Formula; Symmetry; Functional; Remark; Result
RhTaO4; I41md; DFT (r2SCAN); signs depend on the cell's orientation; "Pockels coefficient (r13) 2.74 pm/V; Pockels coefficient (r51) -1.72 pm/V; Pockels coefficient (r33) -1.06 pm/V"
BaSrCu2S2F2; P4mm; DFT (r2SCAN); signs depend on the cell's orientation; "Pockels coefficient (r13) 1.72 pm/V; Pockels coefficient (r33) -1.35 pm/V; Pockels coefficient (r51) 0.68 pm/V"
Sr9As4S15; R3m; r2SCAN and r2SCAN+rVV10; signs depend on the cell's orientation; "Pockels coefficient (r33) 6.77 pm/V; Pockels coefficient (r51) 1.71 pm/V; Pockels coefficient (r13) 1.40 pm/V; Pockels coefficient (r22) 0.36 pm/V"
SrB5O7F3; Cmc21; DFT (r2SCAN); signs depend on the cell's orientation; "Pockels coefficient (r51) 1.29 pm/V; Pockels coefficient (r13) 1.05 pm/V; Pockels coefficient (r33) -0.68 pm/V; Pockels coefficient (r42) -0.33 pm/V; Pockels coefficient (r23) -0.04 pm/V"
Mg3CrN4; Pmn21; DFT (r2SCAN); signs depend on the cell's orientation; "Pockels coefficient (r23) -0.76 pm/V; Pockels coefficient (r33) 0.71 pm/V; Pockels coefficient (r42) -0.66 pm/V; Pockels coefficient (r13) -0.31 pm/V; Pockels coefficient (r51) -0.14 pm/V"
GaAl3N4; Pm; DFT (r2SCAN); signs depend on the cell's orientation; "Pockels coefficient (r11) 1.79 pm/V; Pockels coefficient (r31) -0.67 pm/V; Pockels coefficient (r21) -0.65 pm/V; Pockels coefficient (r62) -0.42 pm/V; Pockels coefficient (r53) -0.42 pm/V; Pockels coefficient (r23) 0.19 pm/V"
NaSm3GeS7; P63; DFT (r2SCAN); signs depend on the cell's orientation; "Pockels coefficient (r13) 1.45 pm/V; Pockels coefficient (r33) -1.05 pm/V; Pockels coefficient (r41) -0.14 pm/V; Pockels coefficient (r51) -0.03 pm/V"
Zn2SnSiN4; I-4; DFT (r2SCAN); signs depend on the cell's orientation; "Pockels coefficient (r51) 0.72 pm/V; Pockels coefficient (r13) 0.60 pm/V; Pockels coefficient (r41) 0.12 pm/V; Pockels coefficient (r63) 0.06 pm/V"
AgInGeS4; I-4; r2SCAN and r2SCAN+rVV10; signs depend on the cell's orientation; "Pockels coefficient (r41) 4.80 pm/V; Pockels coefficient (r63) 3.14 pm/V; Pockels coefficient (r51) -1.96 pm/V; Pockels coefficient (r13) -1.79 pm/V"
BaBeSiO4; Cm; DFT (r2SCAN); signs depend on the cell's orientation; "Pockels coefficient (r33) -2.49 pm/V; Pockels coefficient (r11) -2.36 pm/V; Pockels coefficient (r31) 2.18 pm/V; Pockels coefficient (r42) 1.89 pm/V; Pockels coefficient (r62) 1.51 pm/V; Pockels coefficient (r51) 1.50 pm/V"
ordered Mg0.5Cd0.5Se; R3m; r2SCAN and r2SCAN+rVV10; signs depend on the cell's orientation; "Pockels coefficient (r22) -2.05 pm/V; Pockels coefficient (r33) 1.89 pm/V; Pockels coefficient (r13) -1.29 pm/V; Pockels coefficient (r51) -1.21 pm/V"
Sr2Al2GeO7; P21; DFT (r2SCAN); signs depend on the cell's orientation; "Pockels coefficient (r61) -0.07 pm/V; Pockels coefficient (r32) 0.02 pm/V"
ZnBe2Te3; Cc; DFT (r2SCAN); signs depend on the cell's orientation; "Pockels coefficient (r33) -1.31 pm/V; Pockels coefficient (r21) -0.95 pm/V; Pockels coefficient (r62) -0.91 pm/V; Pockels coefficient (r11) 0.91 pm/V; Pockels coefficient (r51) 0.67 pm/V; Pockels coefficient (r23) 0.65 pm/V"
ordered In0.5Al0.5N; I-42d; DFT (r2SCAN); signs depend on the cell's orientation; "Pockels coefficient (r41) 0.76 pm/V; Pockels coefficient (r63) 0.65 pm/V"
Rb2S3; Cmc21; r2SCAN and r2SCAN+rVV10; signs depend on the cell's orientation; "Pockels coefficient (r33) 11.3 pm/V; Pockels coefficient (r51) 7.89 pm/V; Pockels coefficient (r13) 6.30 pm/V; Pockels coefficient (r42) 1.79 pm/V; Pockels coefficient (r23) 1.52 pm/V"
Li2SeO4·H2O; P21; DFT (r2SCAN); signs depend on the cell's orientation; "Pockels coefficient (r22) -1.08 pm/V; Pockels coefficient (r32) -0.76 pm/V; Pockels coefficient (r52) -0.73 pm/V; Pockels coefficient (r12) 0.34 pm/V; Pockels coefficient (r41) -0.27 pm/V; Pockels coefficient (r43) -0.07 pm/V"